DFT (r2SCAN) predicts that In5AlAs2P2Sb2 in Pm has a mixing energy relative to In<sub>5</sub>AlP<sub>4</sub>Sb<sub>2</sub> and In<sub>5</sub>AlAs<sub>4</sub>Sb<sub>2</sub> in the Pm structure of 2.292 meV per atom.